Computed values

| Crystal | Space group | System | Theory | Result |
|---|---|---|---|---|
| PoO2 | Fm-3m | - | HSE06 | lowest zone-centre optic mode frequency (negative when imaginary) 23.24 cm⁻¹ |
| MgCdSSe | P3m1 | biaxial ε_∥ = +3%, (0001) plane | PBEsol | lowest zone-centre optic mode frequency (negative when imaginary) 28.65 cm⁻¹; direction-averaged optical dielectric constant 5.559; n_∞ (orientational average) 2.358 |
| Hg3Zn4S7 | I-4m2 | - | Stillinger-Weber (force field) | lowest zone-centre optic mode frequency (negative when imaginary) 28.58 cm⁻¹ |
| Ruddlesden-Popper Ba2RuO4 | - | - | r²SCAN | lowest zone-centre optic mode frequency (negative when imaginary) 96.94 cm⁻¹ |
| HfNbV2N4 | P3m1 | - | PBEsol | lowest zone-centre optic mode frequency (negative when imaginary) 108.7 cm⁻¹; phonon contribution to the basal-plane electrical resistivity at room temperature 19.63 μΩ·cm; phonon-induced electrical resistivity in the c direction at room temperature 181.8 μΩ·cm; electron-phonon interaction constant lambda 0.183; electron MFP at room temperature 8.281 nm |
| BaSe3 | Cmcm | - | LDA | lowest zone-centre optic mode frequency (negative when imaginary) 41.87 cm⁻¹ |
| Sn3S5Se | P31m | biaxial ε_∥ = +1.5%, (0001) plane | r²SCAN+D3(BJ) | lowest zone-centre optic mode frequency (negative when imaginary) 70.65 cm⁻¹ |
| CdCN2 | I-42d | biaxial ε_∥ = -0.75%, (100) plane | r²SCAN | lowest zone-centre optic mode frequency (negative when imaginary) 23.84 cm⁻¹ |